Calculated properties

According to r²SCAN+rVV10, wurtzite AlN with In on 16.7% of the cation sites ((0001) film at 0% biaxial strain, one quasi-random Al40In8N48 cell, single domain) (remark: this method missed its lab check) has a piezoelectric strain coefficient d33,f of a clamped thin film, normal to the film plane of 3.80 pm/V. According to transition-state theory on optB88-vdW//r²SCAN+rVV10, the reaction Mo(C6H6)2 → Mo(C6H6)* + C6H6 at a full inhibitor layer of bis(dimethylamino)dimethylsilane (bound by SiMe2(NMe2)2 + H* → SiC4H12N* + C2H7N; 1.8 per nm²) on amorphous Al2O3 with 7.2 OH per nm² (1.11 nm² cell, gas at 10 Pa) (remark: not checked against measurements; a structure isn't fully relaxed; from a constrained structure, not a true saddle; one patch of a glass that a learned potential made; the slab has a lower form; with estimated vibrations) has a log10(net TOF / s⁻¹) at 150 °C, without competing reactions of -20.2, a log10(net TOF / s⁻¹) at 250 °C, without competing reactions of -15.7 and a log10(net TOF / s⁻¹) at 350 °C, without competing reactions of -12.6. At the r²SCAN+rVV10//rev-vdW-DF2 level, solid Ti(C4H12AsClN2)(NMe2)Cl3 (C4H12AsClN2 has SMILES CN(C)[As](Cl)N(C)C) (P21/c phase, molecular solid, 4 formula units in each primitive cell) (remark: the same calculation in rev-vdW-DF2 missed its lab check on differences between like compounds) shows a static-lattice sublimation energy of 134.4 kJ/mol and a subl. enthalpy (298 K, ΔE_static − 2RT approximation) of 129.4 kJ/mol. According to HSE06 on r²SCAN geometries, an O atom (bonded to 1 Ga and 2 Zn at 1.85 to 1.97 Å) in a-InGaZnO4 at a low density of 5.53 g/cm³ (defect-free, melt-quenched sample 3) (remark: such values missed their lab check; a learned potential made the glass) has a ¹⁷O NMR quadrupolar coupling parameter C_Q of 4.98 MHz. At the optB88-vdW//r²SCAN+rVV10 level, an inhibitor layer of 1,3-dimethylimidazol-2-ylidene (bound by IMe + H* → C5H9N2*) on amorphous HfO2 with 6.7 OH per nm² (1.19 nm² cell) (remark: r2SCAN+rVV10 missed its lab check on layers' densities and losses; one more molecule would fit; one patch of a glass that a learned potential made) shows a stepwise reaction energy per added molecule for a coverage increase from 0 to 0.8 molecules/nm² of -2.07 eV and a stepwise reaction energy per added molecule for a coverage increase from 0.8 to 1.7 molecules/nm² of -1.26 eV. At the r²SCAN+rVV10//rev-vdW-DF2 level, the surface reaction TaF(ads) → Ta(ads) + F(ads) on Al-terminated Al3Ta(110) (remark: this method puts whole depositions too far uphill) shows a reaction energy with each species adsorbed separately of 0.88 eV. At the r²SCAN+rVV10 level, wurtzite AlN co-doped with Mg (8.33% of cation sites) and Hf (8.33% of cation sites) ((0001) film, -3% epitaxial strain, one Al40Mg4Hf4N48 SQS supercell) (remark: this method missed its lab check) shows a basal-plane high-frequency permittivity ε_∞,11, 3 ∥ c of 4.46 and an ion-clamped dielectric constant parallel to c of 4.74. At the DFT (LDA) level, Sn-doped anatase TiO2 (3 Sn replacing Ti per 8 f.u.) (P2, one SQS relaxed to σ_ij = 0, ideal anatase frame with a ≤ b, single domain, 0 K, constant strain) (remark: the same calculation in r2SCAN+rVV10 missed its lab check) shows an orientationally averaged static dielectric constant of 29.6, a static ε_r (E ∥ a) of 35.8, a static permittivity ε_b of 35.8 and a total (ionic + electronic) dielectric constant in the c direction of 17.1. At the ωB97M-V//ωB97X-D3(BJ) level, gaseous Zn(NEt2) (name: (diethylamido)zinc) shows a change in anion energy upon geometry optimization from the neutral structure of -0.23 eV. According to r²SCAN-D4/SMD//B3LYP-D4, Si-H bond oxidation by aqueous HO2⁻ (SiGe cluster model Si(GeH3)F2-H) (with 3 extra water molecules treated explicitly, 1 mol L⁻¹ etchant, oxidation via a multistep mechanism) (remark: this method missed its lab check) has a Gibbs free energy of the reactant complex relative to the separated reactants at 25 °C of 15.6 kJ/mol, a relative Gibbs energy of the intermediate adduct (25 °C, separated reactants taken as zero) of -52.6 kJ/mol, a free energy of the second transition state (H–O bond forming, Si–H and O–O bonds breaking, hydrogen transfer) with respect to the isolated reactants at 25 °C of -30.8 kJ/mol and a Gibbs free energy change from the separated reactants to the product complex at 25 °C of -494.7 kJ/mol. At the PBE0-D3(BJ)//ωB97X-D3(BJ) level, the removal of one chlorine atom from an isolated CHClI molecule to leave CHI (remark: not checked against measurements; a ground state's spin is unsure) shows a bond dissociation energy at 0 K of 3.98 eV. At the r²SCAN + Boltzmann transport with a constant mean free path level, BaPd2As2 (No. 139) (r2SCAN-relaxed structure) (remark: this method missed its lab check; a component's sign depends on the scattering that is assumed; the bands' parts of the mean Hall coefficient nearly cancel, so unequal scattering could change even its sign; so anisotropic that a polycrystal's value can lie far from the mean) shows an ordinary R_H at 295 K (H ∥ a, low-field limit, negative if electron-like) of -0.827 ×10⁻¹⁰ m³/C, a normal Hall coefficient at 295 K in a weak magnetic field parallel to c (negative for n-type conduction) of 1.73 ×10⁻¹⁰ m³/C and a direction-averaged initial slope dρ_H/dB of the ordinary Hall resistivity at 295 K (negative if electron-like) of 0.026 ×10⁻¹⁰ m³/C. At the HSE06 on r²SCAN+rVV10 geometries level, magnesium- and oxygen-doped cubic rocksalt Al0.75Sc0.25N (2.08% of cation sites and 2.08% of anion sites, respectively) (zero stress, one Al35Sc12MgN47O special quasirandom structure (SQS)) (remark: this method missed its lab check) shows a theoretical bandgap energy (counting any defect levels) of 3.0 eV. According to transition-state theory on r²SCAN-D4//PBE0-D3(BJ), the gas-phase reaction Se(SiMe3)2 + H2O → Se(SiMe3)(OH) + SiHMe3 (remark: not checked against measurements; the barrier from the reactants' complex may be much higher) has a log10 k_eff (s⁻¹) per molecule at 100 Pa co-reactant pressure and 200 °C of -37.0, a log10 k_eff (s⁻¹) per molecule at 100 Pa co-reactant pressure and 300 °C of -30.0 and a log10 k_eff (s⁻¹) per molecule at 100 Pa co-reactant pressure and 400 °C of -25.0. At the r²SCAN+rVV10 level, a superlattice built from repeated rutile TiO2/ZrO2 (100) bilayers (1 and 1 cation planes in turn, stress-free, space group Cmc21) (remark: not checked against measurements) shows an O contribution to the valence band maximum of 0.99, a titanium character of the conduction-band-edge states of 0.80, a zirconium character of the conduction-band-edge states of 0.13 and an oxygen character of the conduction-band-edge states of 0.07. According to LAK on r²SCAN geometries, C-substituted InP (F-43m, 1.56% C occupancy on the P site, 3.1×10²⁰ cm⁻³) (neutral dopants in a periodic supercell, lattice constants fixed at the undoped r2SCAN+rVV10 values, without SOC) (remark: not checked against measurements) has an E_VBM − E_F of the pure host at equal hole concentration with a homogeneous compensating background charge of 0.105 eV. At the transition-state theory on r²SCAN+rVV10 level, the reaction Ru(dmbd)(CO)3 → Ru(dmbd)(CO)2* + CO (Ru(dmbd)(CO)3 = tricarbonyl(2,3-dimethylbutadiene)ruthenium) at a full inhibitor layer of acetic acid (bound by AcOH + NH2* → C2H3O2* + NH3; 4.3 per nm²) on amorphous Si3N4 with 4.3 NH2 and 4.3 NH per nm² (1.16 nm² cell, gas at 10 Pa) (remark: not checked against measurements; a spectator ligand has slipped on or left its metal; its edge-sharing tetrahedra may be unusually reactive; one patch of a glass that a learned potential made; the slab has a lower form; with estimated vibrations) shows a log10(net TOF / s⁻¹) at 150 °C, without competing reactions of -24.9, a log10(net TOF / s⁻¹) at 250 °C, without competing reactions of -20.2 and a log10(net TOF / s⁻¹) at 350 °C, without competing reactions of -17.0. At the PBEsol (partly with r²SCAN force constants) + T-matrix and Boltzmann transport level, an Al-on-C substitution (Al_C) in 3C-SiC (q = +3, spin moment 2 μB, Al relaxed off-site into an interstitial-vacancy-like configuration, defect density 1e20 cm⁻³, without phonon-carrier scattering) (remark: the same calculation in r2SCAN missed its lab check on dopants that give free carriers; the defect's scattering is probably a little low; leaves out scattering by the defect's spin or reorientation; may not be converged in the phonon mesh; from a small supercell, whose images affect the defect strongly) shows a κ_L (300 K, defect IFC perturbation only) of 160 W/m·K. According to r²SCAN ΔSCF on r²SCAN+rVV10 geometries, a C atom (in C9H15Pt; bonded to 3 H and Pt; 4.0 Å above the adsorbate-free surface's top heavy atom; one of 2 alike) of the adsorbed product of the step Pt(MeCp)Me3 → C9H15Pt* + H* (Pt(MeCp)Me3 dissociates at a C-H bond of the ring's methyl) on Ir(111), with a quarter layer of O in fcc hollows (2×2) (coverage 0.98 per nm²) (remark: not checked against measurements; the product may have lower forms; a charge-transfer final state, so the main line may lie higher) has a C 1s binding energy shift relative to C bonded to 3 H and Pt in gas-phase MeCpPtMe3, with the work function of the adsorbate-free surface added of 0.31 eV and a final-state (screening) part of the C 1s shift (relative to C bonded to 3 H and Pt in gaseous Pt(MeCp)Me3, after adding the adsorbate-free surface's work function) of -1.53 eV. According to RPBE//rev-vdW-DF2, the reaction Mo((CH3)3CN)2(N(CH3)2)2* → Mo((CH3)3CN)(N(CH3)2)2* + (CH3)3CN* on Mo(110) precovered with 3.4 N(CH3)2 per nm² (cell cross-section 1.75 nm^2) has a transition-state level on the energy profile, with the gas-phase reactant as zero of 6.65 eV. According to HSE06-D3(BJ)//r²SCAN+rVV10, the reaction MoCl5 → MoCl4* + Cl* at a full inhibitor layer of (dimethylamino)trimethylsilane (bound by SiMe3(NMe2) + H* → SiC3H9* + C2H7N; 3.0 per nm²), less one molecule per cell, on hydroxylated ZrO2(-111) in the monoclinic phase, with 4.5 bridging OH/nm² (simulation cell cross-section 1.33 nm²) (remark: not checked against measurements) has an apparent barrier (transition state vs. separated reactants) of -1.87 eV, a reaction barrier from the adsorbed state of 0.47 eV and a TS energy on the inhibited surface relative to that on the uninhibited surface, each at its best site of 1.55 eV. At the r²SCAN on r²SCAN+rVV10 geometries level, lanthanum substituted on the hafnium site at the 180° domain wall on (010) in ferroelectric Pca2_1 HfO2 (no sign change of the tetragonal X_2⁻ mode, polar layers in register, net charge -1, defect at fractional position (0, 0, 0) of the nonpolar parent, wall area 106 Å² per defect, wall migration by the shift-inside path (O stays in its cation tetrahedron)) (remark: not checked against measurements; uncorrected for its images' field, which can attract the wall) shows an energy barrier for the domain wall to step through the defect in the easier direction of 0.199 eV, a barrier to the wall stepping through the defect in the less favorable direction of 0.616 eV, an E_a for domain-wall motion past the defect (overall, easy direction) of 0.786 eV and a ΔE_barrier for the DW to pass the defect, overall, harder direction of 0.934 eV. According to r²SCAN+rVV10, Ti-doped t-ZrO2 (P42/nmc, 6.25% Ti on cation sites) (Zr30Ti2O64 SQS supercell, one configuration, matched to the polar phase's (001) plane at 0% biaxial strain, own lowest-energy orientation) has a volumetric mass density of 5.947 g/cm3 and an ω_eff of the polar phonons of 209 cm-1. At the LC-ωPBE-D3(BJ)/SMD//B3LYP-D4 with no outer waters level, the aqueous conversion of [Fe(OH)(H2O)5]⁺ (octahedral, quintet) to [Fe(OH)(H2O)4]⁺ (trigonal bipyramidal, quintet) (reaction balanced with liquid water) (remark: not checked against measurements) shows a ΔG° at 25 °C of -2.3 kJ/mol.